Simulation summary

Bi2OS2, neutral O-site vacancy (V_O) in a sheet, 20-atom host supercell, chemical potentials taken from the elemental phases / r²SCAN / formation energy 3.71 eV
cubic Laves phase ZrV2, neutral vanadium-site vacancy (v_V), 24-atom host supercell, V-rich regime / SevenNet-l3i5 (machine-learned potential) / formation energy 1.54 eV
TaNbTe8 (P422), neutral Nb vacancy, 40-atom cell, from the pure elements / r²SCAN (remark: doubtful: it includes the strain energy of another functional's geometry) / formation energy 2.06 eV
TaWS4 (P-6m2), neutral W vacancy, 24-atom cell, from the pure elements / PBE+D3(BJ) / formation energy 6.34 eV
WSeTe (Cm), neutral Cu at an interstitial site (Cu_i), 24-atom host supercell, chemical potentials taken from the elemental phases / PET-OMAD-S (machine-learned potential) (remark: doubtful: it includes the strain energy of another functional's geometry) / formation energy 1.28 eV
In3GaAsSb3 (Pmm2), neutral In on the Sb site (In_Sb) (site 2 of 3), 32-atom host supercell, chemical potentials taken from the elemental phases / PBEsol / formation energy 1.19 eV
GeSi7 (Amm2), neutral interstitial Si (Si_i), 32-atom host supercell, Si-rich regime / r²SCAN (remark: doubtful: it includes the strain energy of another functional's geometry) / formation energy 4.16 eV
SnSi3Ge4 (Pmm2), neutral Sn-on-Ge antisite (next to 2 Si and 2 Sn), 32-atom cell, from the pure elements / PBEsol / formation energy 0.39 eV
Mg2SnSiN4 (I-4), neutral Mg on the Si site (Mg_Si), 32-atom host supercell, chemical potentials taken from the elemental phases / PW91 (remark: doubtful: it includes the strain energy of another functional's geometry) / formation energy 6.04 eV
AgO (silver(II) oxide) (P4_2/mmc), neutral H at an interstitial site (H_i), 32-atom host supercell, O-rich regime / PBE+D4 (remark: doubtful: it includes the strain energy of another functional's geometry) / formation energy 1.72 eV
Cd3S2Se (P3m1), neutral Cd-site vacancy (V_Cd) (next to 3 S and 1 Se), 24-atom host supercell, chemical potentials taken from the elemental phases / PBE (remark: doubtful: it includes the strain energy of another functional's geometry) / formation energy 3.43 eV
SnO2 (P3221), neutral O vacancy, 27-atom cell, Sn-rich / PET-OMAD-S (machine-learned potential) / formation energy 0.21 eV
Ag (Fm-3m), neutral C interstitial, 27-atom cell, from the pure elements / WC (remark: doubtful: it includes the strain energy of another functional's geometry) / formation energy 3.85 eV
In3GaPSb3 (Pmm2), neutral Sb-site vacancy (V_Sb) (site 2 of 3), 32-atom host supercell, chemical potentials taken from the elemental phases / PBE / formation energy 1.76 eV
TaNbAsP (Cm), neutral As on the Nb site (As_Nb) (next to 2 As and 4 P), 36-atom host supercell, chemical potentials taken from the elemental phases / PBEsol (remark: doubtful) / formation energy 4.20 eV
Be2YN2Br (P-6m2), neutral Y-site vacancy (V_Y), 24-atom host supercell, chemical potentials taken from the elemental phases / PBE / formation energy 3.60 eV
W2SSe3 (P3m1), neutral W-site vacancy (V_W) (next to 3 S and 3 Se), 24-atom host supercell, chemical potentials taken from the elemental phases / PBE+D3(BJ) / formation energy 5.33 eV
GeSi2N4 (Cc), neutral N vacancy (site 1 of 4), 28-atom cell, from the pure elements / LDA (remark: doubtful: it includes the strain energy of another functional's geometry) / formation energy 4.92 eV
HfTiB2 (P2_1/m), neutral O at an interstitial site (O_i), 32-atom host supercell, chemical potentials taken from the elemental phases / SevenNet-l3i5 (machine-learned potential) / formation energy -2.95 eV
RuIrO4 (P-42_1m), neutral O-site vacancy (V_O) (next to 1 Ir and 2 Ru), 24-atom host supercell, chemical potentials taken from the elemental phases / PBEsol / formation energy 3.89 eV
In2GaP3 (P3m1), neutral Ga vacancy, 24-atom cell, from the pure elements / r²SCAN (remark: doubtful) / formation energy 4.52 eV
Lu2IrAgBi2 (R3m), neutral Lu on the Ag site (Lu_Ag), 24-atom host supercell, chemical potentials taken from the elemental phases / r2SCAN+rVV10 (remark: doubtful: it includes the strain energy of another functional's geometry) / formation energy 2.88 eV
InGa3Al2P6 (P-4m2), neutral Al-site vacancy (V_Al), 24-atom host supercell, chemical potentials taken from the elemental phases / PET-OMat-S (machine-learned potential) / formation energy 4.70 eV
MgAl2SiO6 (P-3m1), neutral Mg on the Si site (Mg_Si), 40-atom host supercell, chemical potentials taken from the elemental phases / r2SCAN+D4 (remark: doubtful: it includes the strain energy of another functional's geometry) / formation energy 2.34 eV
AlInN2 (R-3m), neutral In-on-Al antisite, 28-atom cell, from the pure elements / PBEsol / formation energy 3.24 eV
Cu2O (cuprous oxide) (Pn-3m), neutral O-site vacancy (V_O), 24-atom host supercell, O-rich regime / PBE (remark: doubtful: it includes the strain energy of another functional's geometry) / formation energy 0.96 eV
WMoSe2Te2 (P3m1), neutral Se-site vacancy (V_Se) (site 3 of 4), 36-atom host supercell, chemical potentials taken from the elemental phases / PBEsol (remark: doubtful: it includes the strain energy of another functional's geometry) / formation energy 3.39 eV
In2Al5As7 (I-4m2), neutral As-site vacancy (V_As) (site 2 of 4), 28-atom host supercell, chemical potentials taken from the elemental phases / PET-OMat-S+D3(BJ) (machine-learned potential) / formation energy 2.64 eV
Sr2RuNbO6 (I4/m), neutral Nb-on-Sr antisite, 30-atom cell, from the pure elements / MS2 (remark: doubtful: it includes the strain energy of another functional's geometry) / formation energy 3.28 eV
MgCu2ZrC2 (P4/mmm), neutral Cu-site vacancy (V_Cu), 24-atom host supercell, chemical potentials taken from the elemental phases / MACE-MPA-0 (machine-learned potential) / formation energy 1.43 eV
Al2InGa9N12 (Cm), neutral Al on the Ga site (Al_Ga) (site 4 of 6), 24-atom host supercell, chemical potentials taken from the elemental phases / PBE+D3(BJ) (remark: doubtful: it includes the strain energy of another functional's geometry) / formation energy -1.83 eV
BaSrRh4Ge4 (C2/m), neutral Ge vacancy (site 2 of 2), 30-atom cell, from the pure elements / WC (remark: doubtful: it includes the strain energy of another functional's geometry) / formation energy 2.91 eV